{"compound": "TaNbAsP", "space_group": "Imm2", "system": "at 5 GPa", "method": "DFT (LDA)", "remark": "doubtful", "average Fermi velocity [10⁵ m/s]": 3.325}
{"compound": "Ga₅AsSb₄", "space_group": "R3m", "system": "+1% biaxial strain parallel to (101̄0)", "method": "PET-MAD-S 1.6 (machine-learned potential)", "mean atomic volume [Å³ per atom]": 28}